AgSnSb (F-43m) was studied in LAK (remark: doubtful: it includes the strain energy of another functional's geometry), where its E_f equals 0.23 eV per atom.
FeMn4Ni15 (P4/mmm, #123) was studied in HSE06 hybrid DFT, where its E_f equals -0.26 eV per atom.
A neutral tellurium-on-gallium antisite defect (site 6 of 8) in Ga8S2Se5Te (P1, #1) (pure-element reservoirs, 32-atom supercell) was studied in HSE06+D3(BJ) (remark: doubtful: it includes the strain energy of another functional's geometry), where its formation energy E_f equals 2.86 eV.
Within PET-OMat-S+D3(BJ) (machine-learned potential), a neutral Hf vacancy (site 2 of 2) in Hf2SnS4Se2 (Cm) (27-atom cell, from the pure elements) is found to have a formation energy E_f of 6.36 eV.